Compound & System & Theory & Closest bonding distance of adsorbate C to surface Zr [Å] & Closest bonding distance of adsorbate N to surface Zr [Å] & Largest Δd(C-C) on adsorption [Å] & Largest change in carbon-nitrogen bond length on adsorption [Å] & Largest change in carbon-hydrogen bond length on adsorption [Å] \\
\hline
pyridine on the bare ZrN(100) surface & undissociated, 0.73 molecules/nm² & r2SCAN+rVV10 & 2.40 & 2.21 & 0.099 & 0.075 & 0.013 \\